wurtzite AlN with Mg on 25% of the cation sites and Hf on 25% of the cation sites, with the dopants filling adjacent basal planes in turn, stress-free, Al24Mg12Hf12N48 cell, single domain by r2SCAN (remark: not checked against measurements) => elastic constant C11 278 GPa, elastic constant C12 110 GPa, elastic constant C13 116 GPa, elastic constant C33 244 GPa, elastic constant C44 68 GPa